interstitial H in amorphous InGaZnO4 (cooled at 270 K/ps), charge -1, as a hydroxyl whose O is bonded to Zn at 2.07 Å, In at 2.17 Å, In at 2.29 Å, with the next O 1.74 Å from H / r2SCAN (remark: a learned potential made the glass; this method's wavenumbers just missed their lab check) / harmonic O–H stretch wavenumber 3171 1/cm / O–H bond length 0.991 angstrom / QB(H) 0.62 e